Computed values

Task: estimate the r2SCAN on r2SCAN+rVV10 geometries result for an F atom (bonded to W; one of 4 alike) of intact adsorbed WF6 on pristine (0001) facet of α-phase Al$_{2}$O$_{3}$ (0.73 nm⁻² coverage) (remark: partly dissociated, with a bond stretched by over 18%; at best metastable, as a reacted form is lower; a bond of the surface opens).
Answer: Bader charge of F (ground state) -0.58 e and range of the initial-state F 1s shifts over the like atoms (highest less lowest) 0.60 eV

Q: What does r2SCAN on r2SCAN+rVV10 geometries give for an F atom (in BF2; bonded to B; one of 2 alike) of reacted BF3 (split into CH3BF2 (with CH3 from the slab, with no bond to the surface) and F (on Si)) on amorphous SiO2 with 4.1 Si-CH3 per nm² (coverage 0.69 per nm²) (remark: one small patch, and a learned potential made the glass; other products may be lower)?
A: The Bader charge of F (ground state) is -0.84 e, the Bader charge of F (with the core hole, counting its charge) is -0.01 e and the adsorbate's gain of Bader electrons with the core hole (which overstates the charge transfer) is 0.24.